Computed values

crystal, space group, system, method, remark, result
"disordered RuO2 layer on Ru(0001), with 3.8 OH per nm² (a model of ruthenium's native oxide) versus amorphous HfO2 with 6.7 OH per nm²", -, "initial uptake of tetrakis(dimethylamido)hafnium with no inhibitor, precursor at 10 Pa", transition-state theory on rev-vdW-DF2//r2SCAN+rVV10 (no better than guessing on published processes), "this method missed its lab check on sticking probabilities; first steps on ideal surfaces, not a film's selectivity; one patch of a glass that a learned potential made; this approach missed its lab check on selectivity; uptake on oxidised Ru may be too high", decimal log of the ratio of uptake rates on oxidized Ru and on HfO2 at 150 °C 0.0; decimal log of the ratio of uptake rates on oxidized Ru and on HfO2 at 250 °C 0.0; decimal log of the ratio of uptake rates on oxidized Ru and on HfO2 at 350 °C 0.2
clean m-HfO2(-111), -, "Hf atom (in Cl3Hf; bonded to 3 Cl, and to 2 O of the surface) of the adsorbed product of the step HfCl4 → HfCl3* + Cl*, coverage 0.76 per nm²", PBEsol ΔSCF on r2SCAN+rVV10 geometries, "its lab check passed, but had no case like this; its calibration, in a metal, may not carry over; the product may have lower forms; less sure for a transition metal in a compound", "Hf 4f7/2 binding energy (referenced to the vacuum level of the adsorbate-free surface, calibrated to one measured line) 21.85 eV"
AlH3(ads) → AlH2(ads) + H(ads) on the Rh(111) surface, -, -, rev-vdW-DF2, -, "Al-H separation at the saddle point for the dissociating bond 2.37 Å; magnitude of the imaginary vibrational wavenumber at the saddle point, slab kept rigid 362 cm^-1; q_Bader(ads) at the TS 0.98 e; zero-point energy contribution to the forward activation barrier -0.04 eV"
amorphous InGaZnO4, -, "O atom (bonded to 2 Ga and 1 Zn; 3.37 Å from the defect) at an O vacancy holding one H (charge -1; as H on metal; the missing O was bonded to 1 In and 3 Zn; nearest metals Zn at 1.7 Å, Zn at 1.9 Å, Zn at 2.6 Å, In at 3.1 Å and Ga at 3.3 Å)", r2SCAN meta-GGA, "not checked against measurements; a learned potential made the glass; metals trap two of the electrons, and in HSE06 such forms are almost never as stable as charge +1; without the cell's charged background, about 0.2 eV higher per unit of positive charge; with the core hole its sign may differ", "O 1s BE shift (initial state only) vs. mean O BE of the defect-free film 0.13 eV; initial-state contribution to the O 1s binding energy shift, referenced to the same atom with no defect present 0.05 eV"
indium phosphide, F-43m, "(111) ISF, with 2×10²⁰ free holes per cm³", r2SCAN meta-GGA, -, expansion normal to the fault plane 0.026 Å
BF3 on the fully Si–CH3 terminated Si(111) surface, -, "coverage 0.87 per nm², intact", HSE06-D3//r2SCAN+rVV10, "not checked against measurements; at best metastable, as a reacted form is lower in r2SCAN+rVV10", adsorption energy E_ads (negative = exothermic) -0.16 eV
β-LiSn, I41/amd, r2SCAN structure, HSE06 hybrid DFT, -, "resistivity–mean free path product for transport along a, constant-λ approximation 19.9 ×10⁻¹⁶ Ω m²; resistivity–mean free path product for transport along c, constant-λ approximation 20.5 ×10⁻¹⁶ Ω m²; ρ·λ (constant-MFP model, with ρ taken as 3/Tr σ) 20.1 ×10⁻¹⁶ Ω m²"
pseudomorphic Au/W(100), -, -, r2SCAN+rVV10, this method missed its lab check on wetting; the slab's magnetism may be an artefact, "layer 1 addition energy per atom, relative to the equilibrium bulk metal (negative: wets) -0.92 eV; formation energy per atom of monolayer 2 relative to the unstrained bulk metal -0.08 eV; formation energy per atom of monolayer 3 relative to the unstrained bulk metal 0.01 eV; Δγ = (EML/sub − E_sub − N E_bulk)/A -1.48 J/m^2; Eb(1 ML) = (E_slab + N E_atom − EML/slab)/N 4.74 eV; burial energy per atom of the first monolayer, below the substrate's top layer 2.92 eV"
a 6-atom Cu cluster on α-cristobalite SiO2(101) with 4.9 NH2 per nm², -, lowest heaped or upright form, r2SCAN+rVV10, "may include a change of the surface itself; the surface is metastable, as it has a lower form", "minimum Cu–Cu distance within the cluster 2.27 Å; distance to the nearest surface N atom 1.98 Å; Bader charge transfer from the cluster to the support (positive when the cluster loses electrons) -0.10 e; μ_spin(cluster), Hirshfeld 0.0 μB; adhesion energy of the cluster to the support, without cluster relaxation energy (positive = attractive) 2.77 eV"
Ni substituting for one Mo atom 0.7 Å beneath the stepped Mo(321) surface, -, -, rev-vdW-DF2, this method missed its lab check on pure metals, "substitutional defect formation energy E_f (μ_Ni from ferromagnetic bulk Ni, μ_Mo from bulk Mo) 0.03 eV; segregation energy ΔE_seg referenced to a like site 4.0 Å beneath the surface (negative values favour this site) -0.79 eV"
Hf-alloyed SrTiO3 perovskite with 1 Hf on the Ti sublattice per 4 formula units, -, "(110) film at +2% biaxial strain, space group P1", r2SCAN+rVV10, not checked against measurements; for one orientation of the dopants, Hf effective coordination number 6; max. Hf displacement from ideal site 0.04 Å; mean distance between titanium and its coordinating neighbours 1.950 Å; shortest bond distance involving titanium 1.848 Å; Ti effective coordination number 5.5; max. Ti displacement from ideal site 0.17 Å
cubic scandia, Ia-3, Al_{i}, HSE06 hybrid DFT, -, "nearest-neighbour distance dNN of Al (neighbour: O), charge +3 1.72 Å; nearest-neighbour distance dNN of Al (neighbour: O), charge +1 1.80 Å; nearest-neighbour distance dNN of Al (neighbour: O), charge 0 1.81 Å"
SiCl4 on clean NiAl(110), -, "coverage 1.08 per nm², reacted: split into SiCl3 (on Al and Ni) and Cl (on Al and Ni), 1 Si-Cl bond opened", rev-vdW-DF2, the same calculation in r2SCAN+rVV10 missed its lab check; other products may be lower, "ΔE_ads, reactive, from the gas phase (exothermic < 0) -1.46 eV"
carbon, Fd-3m, "Si_{C}–N_{C} pair, in its lowest form at each charge", HSE06 hybrid DFT, -, "thermodynamic transition level ε(0/-1) relative to the valence band maximum at a hydrostatic volumetric strain of -1.5% 4.200 eV; thermodynamic transition level ε(0/-1) relative to the valence band maximum at a hydrostatic volumetric strain of +1.5% 4.178 eV; ε(0/-1) − E_VBM at -2% (001) biaxial strain, lowest-energy orientation 3.693 eV; ε(0/-1) − E_VBM at +2% (001) biaxial strain, lowest-energy orientation 3.752 eV; CTL (0/-1) from the valence band edge at -1% strain, [110] uniaxial loading, most favourable orientation 4.016 eV; CTL (0/-1) from the valence band edge at +1% strain, [110] uniaxial loading, most favourable orientation 4.039 eV"
amorphous In-Ga-Zn oxide (In:Ga:Zn = 2:1:1), -, "O atom (bonded to 2 In and 1 Zn; 3.46 Å from the defect) at interstitial H (charge -1; as a hydroxyl; nearest metals Zn at 2.5 Å, Ga at 2.8 Å, In at 2.8 Å, In at 3.0 Å and In at 3.0 Å)", r2SCAN meta-GGA, "such values missed their lab check; a learned potential made the glass; it may ionize in a larger cell; metals trap two of the electrons, and in HSE06 such forms are almost never as stable as charge +1; the sign means little, as η is near 1", ¹⁷O QCC (C_Q) -4.75 MHz; EFG asymmetry parameter η 0.98
"Ir(CH2CHCH2)(CO)3 + Si2H6 → Ir(CH2CHCH2)(SiH3)2(CO)3 (gas phase, oxidative addition)", -, -, ωB97M-V//ωB97X-D3(BJ), this method missed its lab check on transition metals' reaction enthalpies, ΔH of reaction at 298 K -91.1 kJ mol⁻¹; molar Gibbs energy change on reaction at 100 °C and a pressure of 1 bar -32.4 kJ mol⁻¹; molar Gibbs energy change on reaction at 200 °C and a pressure of 1 bar -16.1 kJ mol⁻¹; molar Gibbs energy change on reaction at 300 °C and a pressure of 1 bar 0.1 kJ mol⁻¹; molar Gibbs energy change on reaction at 400 °C and a pressure of 1 bar 16.3 kJ mol⁻¹
gas-phase dissociation PPhCl2⁻ → PPhCl + Cl⁻, -, -, ωB97M-V//ωB97X-D3(BJ), not checked against measurements, fragmentation energy at 0 K 0.79 eV
uncovered W(100) substrate, -, "one impact of a neutral 25 eV He atom, incident along the normal, on a line that passes 0.77 Å from W at the top and 1.23 Å from W 1.5 Å below the top, slab at 0 K, depths below the host's highest atom, negative above it", r2SCAN molecular dynamics, "one trajectory, not a mean", potential energy change at 12.6 fs 4.04 eV; potential energy change at 14.6 fs 3.60 eV; potential energy change at 18.5 fs 22.54 eV; potential energy change at 20.1 fs 8.98 eV; potential energy change at 27.5 fs 5.37 eV; potential energy change at 31.7 fs 0.90 eV
amorphous Al2O3 surface bearing 7.2 OH groups per nm², -, "reaction O-H* + Mo(NtBu)2(NMe2)2 → O-Mo(NtBu)2(NMe2)* + HNMe2 (Mo(NtBu)2(NMe2)2 = bis(tert-butylimido)bis(dimethylamido)molybdenum) at a full inhibitor layer of bis(dimethylamino)dimethylsilane (bound by SiMe2(NMe2)2 + H* → SiC4H12N* + C2H7N; 1.8 per nm²), less one molecule per cell,, 1.11 nm² cell, gas at 10 Pa", transition-state theory on optB88-vdW//r2SCAN+rVV10, "not checked against measurements; crowded by its periodic images; from a constrained structure, not a true saddle; one patch of a glass that a learned potential made; the slab has a lower form; the top may be a constrained point on the way into the layer; with estimated vibrations", "Ea(from adsorbed state, 250 °C) in the Arrhenius rate law 0.86 eV; decadic logarithm of the rate coefficient in s⁻¹ for reaction out of the adsorbed state at 250 °C 3.8"
"aqueous-phase reaction of HF, aided by H3O⁺, with the silicon nitride model compound Si(NH2)F2-N(SiH3)2 to break the Si–N bond", -, "3 further explicit waters, etchant at 1 mol/L, its parts already together, associative path", ωB97M-V/SMD//B3LYP-D4, this method missed its lab check, "E_elec(RC) rel. to isolated reactants -46.5 kJ mol⁻¹; Eel(TS1) − Eel(separated reactants) for Si–F bond formation with H transfer -49.7 kJ mol⁻¹; electronic energy of INT1 (adduct) relative to the isolated reactants -116.7 kJ mol⁻¹; electronic energy of TS2 (Si–O bond formation) relative to separated reactants -97.5 kJ mol⁻¹; electronic energy of the addition intermediate Int2 relative to the separated-reactant asymptote -126.7 kJ mol⁻¹; E_elec(TS3, H transfer) − ΣE_elec(isolated reactants) -114.1 kJ mol⁻¹"
first intermediate in the aqueous cleavage of the Si-C bond of Si(OH)3-CH2SiH3 (a cluster model of SiC or SiCO) by acid hydrolysis with H3O⁺, -, "1 further explicit water, etchant at 1 mol/L, dissociative path; at this point: with the bond whole", ωB97M-V/SMD//B3LYP-D4, -, WBI(Si–C_leaving) 0.32; IAO atomic charge at the Si centre 1.97 e; leaving C atom charge (IAO) -1.01 e
reaction Ru(C2H5)Cp(CO)2* → Ru(C2H4)Cp(CO)2* + H* on Ru(0001) precovered with 10.1 H per nm², -, 1.59 nm² cell, harmonic transition-state theory on r2SCAN+rVV10//rev-vdW-DF2, "the same calculation in rev-vdW-DF2 missed its lab check on clean surfaces' barriers; the search may have missed a lower arrangement of the layer; may be too fast, as any rise to the separated fragments isn't counted", "log10 of the rate constant of the forward reaction in s⁻¹ at 200 °C 5.4; log10 of the rate constant of the forward reaction in s⁻¹ at 300 °C 6.6; log10 of the rate constant of the forward reaction in s⁻¹ at 400 °C 7.4; log10 of the reactive uptake coefficient at 300 °C, excluding site blocking by the layer 0.0"
4H-silicon carbide, P63mc, "Ca_{C}, on the 2b site with 4 Si neighbours at a mean 1.88 Å", HSE06 hybrid DFT, a charge may not be stable, "spectral width of the emission at T = 300 K (h⁺ capture, initial q = +1) 0.40 eV"
gas-phase dissociation Mg(NH2)(NEtMe) → Mg(NEtMe) + NH2, -, -, r2SCAN-D4//ωB97X-D3(BJ), not checked against measurements, bond dissociation energy at 0 K 3.35 eV
gaseous SF, -, -, ωB97M-V//PBE0-D3(BJ), -, ground-spin-state multiplicity 2
TiSi2 deposition via TiBr4(g) + 2 SiCl4(g) + 6 H2(g) → TiSi2(s) + 4 HBr(g) + 8 HCl(g), -, -, optB88-vdW//rev-vdW-DF2, "this method missed its lab check, putting depositions too far uphill", "electronic energy change of the reaction, ΔE 9.98 eV; free energy of reaction, ΔGr, at 200 °C and a partial pressure of 1 bar for each gas 7.65 eV; free energy of reaction, ΔGr, at 300 °C and a partial pressure of 1 bar for each gas 7.17 eV; free energy of reaction, ΔGr, at 400 °C and a partial pressure of 1 bar for each gas 6.70 eV"
product complex for the gas-phase ligand-exchange reaction VOCl3 + AlH3 → VH(O)Cl2 + AlH2Cl, -, singlet, PW6B95-D3(BJ)//ωB97X-D3(BJ), not checked against measurements, relative enthalpy ΔH at 298 K (isolated reactants taken as zero) -164.6 kJ mol⁻¹
single H atom inserted into amorphous Cu50Zr50, -, "in one cell, at the most stable site, with nearby atoms Zr 2.04, Zr 2.08, Zr 2.11, Zr 2.11 Å away, without zero-point energy", PBEsol on rescaled r2SCAN geometries, the same calculation in r2SCAN missed its lab check on diffusion barriers; a learned potential made the glass, solution energy per atom at the most stable site relative to H2 gas -1.05 eV
Rh_6 cluster on the clean wurtzite ZnO(10-10) surface, -, -, r2SCAN+rVV10, "this method missed its lab check; reactions weren't searched for, so a lower one may exist", ΔE (surface-bond-breaking vs lowest-energy intact configuration) -0.28 eV
methylcyclopentadienyl (MeCp) adlayer on the (211) face of iridium, -, 1.09 nm² cell, rev-vdW-DF2, "a forced packing, past saturation", φ (coverage 3.7 nm⁻²) 3.62 eV; average Bader charge per adsorbate at a coverage of 3.7 nm⁻² -0.26 e
normal Si–Si bond close to the interface between a nitrided SiO2 film and a (001)-oriented Si substrate, -, "1.2 Å into the Si from interface 1, total charge 0, reaction: Si-Si + H2O → Si-OH + H-Si", HSE06 hybrid DFT, one path at one site in one model; not checked against measurements, ΔE‡ (forward) 2.15 eV; energy of the transition state relative to the final state 1.47 eV; energy change of the reaction (products minus reactants) 0.68 eV
diniobium nitride, P-31m, Ni_{i}, PBEsol on r2SCAN geometries, not checked against measurements, heat of solution of Ni from bulk nickel 3.11 eV